Computed values

GaAs (gallium arsenide), As monovacancy neighboring Si substituting for As, charge +1, spin 1/2, about Cs symmetry, nucleus: As with 4 Ga at 2.45 to 2.48 Å, 2.46 Å from the atom with the most spin, mean of 2 alike by HSE06 (remark: this charge is never the stable one) → ⁷⁵As NQCC 26.9 MHz, EFG asymmetry parameter η 0.32, spin density integrated over the atom's Voronoi cell 0.040 electrons, integrated s spin density inside the atomic PAW sphere 0.002 electrons, l = 1 component of the spin population in the atom's PAW sphere 0.017 electrons, N$_{d}$↑ − N$_{d}$↓ in the atom's PAW sphere 0.001 electrons